* spinel Cr2ZnO4: r2SCAN0 modulus of elasticity in shear (isotropic) 89.3 GPa, isotropic Young's modulus 235 GPa, isotropic transverse contraction ratio 0.317, elastic stiffness constant C11 305 GPa, elastic stiffness constant C12 169 GPa, elastic stiffness constant C13 169 GPa